Within r2SCAN with half a core hole, an O atom (neighbours Ga at 1.82 Å (which has 4 O), Ga at 1.86 Å (4 O), In at 2.06 Å (6 O)) in am-InGaZnO₄ (melt-quench model no. 3, without defects, 1 eV smearing, energy calibration from the experimental ZnO peak position) (remark: such values missed their lab check; a learned potential made the glass) is found to have an O K-edge XANES onset energy at σ = 0.25 Mb of 532.55 eV, a center of mass of the O K-edge XAS spectrum between 528 and 548 eV of 539.48 eV, an E_peak (O K-edge XAS, peak 1 of 3) of 534.8 eV, an O K-edge photoabsorption peak location (no. 2 of 3) of 539.6 eV and an energy of the 3rd of 3 absorption maxima at the oxygen K edge of 545.7 eV.